YIrH6 in R-3m by PET-OMat-S (machine-learned potential) → lowest zone-centre optic mode frequency (negative when imaginary) -59.99 cm-1
HgO in P3221, +1.5% biaxial strain in the (11-20) plane by BLYP+D3 (remark: without LO-TO splitting) → highest Γ-point phonon frequency 503 cm-1
InGaAs2 in P4/nmm by r2SCAN+SOC → volume 22.0 Å³ per atom
ClPo in C2/m, monoclinic, biaxially strained by +2.25% in the (001) plane, cell otherwise fixed by r2SCAN+rVV10 → calculated energy band gap 0.57 eV